[HSE06 on r2SCAN geometries] amorphous In-Ga oxide (In:Ga = 2:1), O atom (bonded to 3 In and 1 Ga at 1.89 to 2.32 Å), defect-free, quenched sample 3 (remark: such values missed their lab check; a learned potential made the glass): C_Q (e²qQ/h) of ¹⁷O = 2.63 MHz
[r²SCAN] a-InGaZnO (In:Ga:Zn = 1:3:6), O atom (bonded to 1 Ga and 3 Zn; 2.83 Å from the defect) at interstitial H (charge +1; as a hydroxyl; nearest metals Zn at 2.2 Å, Zn at 2.4 Å, Ga at 2.4 Å, In at 2.7 Å and Zn at 2.8 Å) (remark: such values missed their lab check; a learned potential made the glass): C_Q (e²qQ/h) of ¹⁷O = -2.66 MHz, asymmetry ηQ of the quadrupole coupling tensor = 0.34